CaRhCu4 (F-43m) was studied in r²SCAN, where its formation energy per atom equals -0.08 eV/atom.
Sr5C4S (Cm) was studied in r²SCAN+rVV10, where its computed electronic band gap equals 0.00 eV.
AgAuMg2 (Fm-3m, #225) was studied in r²SCAN, where its computed E_g (with SOC) equals 0.00 eV.
Within r²SCAN+rVV10, K2Pu2Se6U (C2/m, #12) is found to have a conduction-band effective mass of 3.00 m0.
MnAl2(PO4)2(OH)2·8H2O (P-1, #2) was studied in r²SCAN+U, where its mean local plus induced spin moment per Mn atom equals 5 μB.
lithium peroxide (C2/m, #12) was studied in r²SCAN, where its C46 equals 4.2 GPa.
Within r²SCAN, CaLaO6SbSr (Pc, #7) is found to have a bulk-to-shear modulus ratio of 2.00, a longitudinal wave speed c_L of 6.21 km s⁻¹, a transverse acoustic velocity of 3.40 km s⁻¹, an average sound velocity of 3.79 km s⁻¹, a θ_D of 467 K and a lower limit of lattice thermal conductivity of 1.2 W/mK.
Fr2GaNaP2 (Ibam, #72) was studied in r²SCAN+rVV10, where its formation energy per atom equals -0.58 eV/atom.
Gd2MoO6 (I-42m, #121) was studied in r²SCAN, where its conduction-band effective mass equals 3.50 m0.
Ti2Rh6H (Fm-3m) was studied in r²SCAN, where its ε_2 at 3 eV excluding the intraband (Drude) term equals 27 and its ε_2 at 5 eV excluding the intraband (Drude) term equals 7.3.
Cl6KNa2Ti (P1, #1) was studied in r²SCAN+U+rVV10, where its N_V (300 K) equals 4.3e+20 cm^-3, its ΔE to next VB (same spin) equals 1.67 eV and its E_VBM − E_VBM(opposite spin) equals 1.75 eV.
Within r²SCAN, AuGa3Hf4 (Pmm2, #25) is found to have a n(Ga 4p) per atom summed over filled states of 2.5 and a normalized first moment of the occupied Ga 4p projected density of states about E_F of -2.80 eV.
Within r²SCAN+rVV10, I8LiSn3 (R-3m, #166) is found to have an intraband plasma frequency of 1.23 eV, a √⟨v_F²⟩ of 1.60 ×10⁵ m/s, a ρ_0 × λ of 58.4 ×10⁻¹⁶ Ω m², a smallest principal plasma frequency of 1.17 eV, a largest principal plasma frequency of 1.33 eV and a product of resistivity and electron mean free path along the most favourable axis of 57.5 ×10⁻¹⁶ Ω m².
Within r²SCAN, Au5CuPd (Cmmm, #65) is found to have an average partial charge on palladium by Bader partitioning of 0.07 e, an average partial charge on copper by Bader partitioning of 0.44 e and an average partial charge on gold by Bader partitioning of -0.10 e.
Within r²SCAN, TaW4Cr (P4/mmm) is found to have an orbital-resolved DOS at E_F for Ta 5d (eV⁻¹ per Ta atom) of 0.25, an orbital-resolved DOS at E_F for W 5d (eV⁻¹ per W atom) of 0.30 and an orbital-resolved DOS at E_F for Cr 3d (eV⁻¹ per Cr atom) of 0.62.
Co6Ga2Y3 (Im-3m, #229) was studied in r²SCAN, where its orbital-resolved DOS at E_F for Y 4d (eV⁻¹ per Y atom) equals 0.57, its orbital-resolved DOS at E_F for Co 3d (eV⁻¹ per Co atom) equals 1.24, its orbital-resolved DOS at E_F for Ga 4s (eV⁻¹ per Ga atom) equals 0.017 and its orbital-resolved DOS at E_F for Ga 4p (eV⁻¹ per Ga atom) equals 0.43.
Within r²SCAN, CaPd3Cu2 (P6/mmm) is found to have a formation energy per atom of -0.37 eV/atom.
Within HSE, KBiW2O8 (C2/c) is found to have a computed minimum direct energy gap of 3.98 eV, a computed E_g (with SOC) of 3.56 eV and a computed minimum direct band gap with spin-orbit coupling of 3.74 eV.
InMgPd (I4mm, #107) was studied in r²SCAN, where its spectral width of the hyperbolic regime equals 0.05 eV and its average interband ε₂ between 800 and 2500 nm equals 21.
Within HSE, Cl10Gd6Ni (P-1, #2) is found to have a computed electronic band gap of 0.89 eV.
C4H10Al3FNO13P3 (P-1, #2) was studied in r²SCAN+rVV10 shifted to the HSE06 gap, where its direct absorption onset at α = 1 μm⁻¹ equals 7.37 eV, its computed absorption onset relative to the band gap equals 0.60 eV, its direct absorption onset at α = 10 μm⁻¹ equals 9.36 eV, its α at 589 nm (direct transitions only) equals 0.00 per μm and its ideal solar cell efficiency for a 0.5 μm thick absorber with direct absorption only equals 0.0 %.
Within r²SCAN+U, Ti2V2O7 (C2/m) is found to have a main component V_zz of the EFG tensor at Ti of -2.04 ×10²¹ V/m², an asymmetry parameter η of the Ti EFG tensor of 0.08, a magnitude of the Ti quadrupole coupling constant of 12.2 MHz, a position of the highest-frequency peak in the titanium NQR spectrum of 2.61 MHz, a main component V_zz of the EFG tensor at V of 3.73 ×10²¹ V/m² and an asymmetry parameter η of the V EFG tensor of 0.63.
Y2CoRuZn (Imm2) was studied in r²SCAN, where its main component V_zz of the EFG tensor at Y equals 7.12 ×10²¹ V/m², its asymmetry parameter η of the Y EFG tensor equals 0.89, its main component V_zz of the EFG tensor at Co equals -3.86 ×10²¹ V/m², its asymmetry parameter η of the Co EFG tensor equals 0.24, its magnitude of the Co quadrupole coupling constant equals 39.2 MHz and its position of the highest-frequency peak in the cobalt NQR spectrum equals 8.34 MHz.
Within r²SCAN, Ru2VY (P4/mmm, #123) is found to have a main component V_zz of the EFG tensor at Y of -5.39 ×10²¹ V/m², an asymmetry parameter η of the Y EFG tensor of 0.00, a main component V_zz of the EFG tensor at V of -0.43 ×10²¹ V/m², an asymmetry parameter η of the V EFG tensor of 0.00, a magnitude of the V quadrupole coupling constant of 0.547 MHz and a position of the highest-frequency peak in the vanadium NQR spectrum of 0.117 MHz.